First-principles data

Formula, Space group, Method, Remark, max. atomic moment [Bohr magnetons], μ0M [T], Magnitude of the spin polarization at the Fermi level [%]
O4 Sc1 V2, Fd-3m, r²SCAN, the magnetic order is undecided, 1.80, 0.00, 0.00